Simulation summary

HSE06 gives barium titanium oxide [P2₁/m, No. 11] a calculated maximum gap around the Fermi energy of 5.323 eV and a calculated ε(lowest unoccupied) − ε(highest occupied) of 5.323 eV. In experiments on BaTiO3 (P4mm), the band gap is 3.3 eV (n-type).

LDA predicts that a neutral zinc monovacancy (site 5 of 5) in Zn₅Cd₅S₈Se₂ [Cm, No. 8] (cell size N_atoms = 40) (remark: doubtful: the moment doesn't fit the electron count, so bands are partly filled on this k-mesh) has a cell spin magnetic moment of 0.653 Bohr magnetons and a highest spin magnetic moment among all atomic sites of 0.091 Bohr magnetons.

LDA gives copper-site lithium in CoFeCuGe₂ [Pmma, No. 51] (with 25% lithium) a DOS within ~0.4 eV of E_F of 0.654 states/eV per atom.

PBEsol gives scandium-site yttrium in Ni₂ScGe₂ [I4/mmm, No. 139] (1 out of 5) an energy of substitution of -0.49 eV.

PBEsol gives the Al₂Mn₂V₃(101̄1) surface [R3̄m, No. 166] (3.5 Å slab) a mean NN distance of 2.458 Å, a film thickness (nucleus to nucleus) of 2.627 Å and a shortest interatomic distance d_min of 2.278 Å.

MACE-MPA-0 (machine-learned potential) gives the La₅BaSb₆(010) surface [C2/m, No. 12] (20.8 Å slab) a γ_surf of 0.89 J/m^2.

PBEsol gives Pt4TiPd3Si2Ge2 [I4mm] a volume of 15.3 Å³ per atom.

HSE06 predicts that In2Ga13Al9N15P9 [Cm] (middle pair) has a DOS within ~0.4 eV of E_F of 0.040 states/eV per atom.